Simulation summary

## monoclinic HfO2 (P21/c), Se on O's site, on the O site with 4 Hf neighbours at a mean 2.20 Å, net spin 0 μB at charge +6 and 1 μB at charge +5, in a metastable form at charge +6
HISS results
remark: it has rearranged away from the named sites; one charge is never the lowest (negative U); an unsure charge correction; such values missed their lab check
relaxation energy (charge +6, from the geometry of charge +5): 2.27 eV
relaxation energy (charge +5, from the geometry of charge +6): 3.41 eV

## beta-Si3N4 (P63/m), interstitial Si, net spin 1 μB at charge -1 and 0 μB at charge -2
HSE06 hybrid DFT results
remark: such values missed their lab check
relaxation energy (charge -1, from the geometry of charge -2): 1.58 eV
Huang Rhys factor (charge -1, from the geometry of charge -2): 42
effective phonon energy (charge -1, along the -1/-2 configuration coordinate): 34 meV
relaxation energy (charge -2, from the geometry of charge -1): 0.92 eV
Huang Rhys factor (charge -2, from the geometry of charge -1): 23
effective phonon energy (charge -2, along the -1/-2 configuration coordinate): 34 meV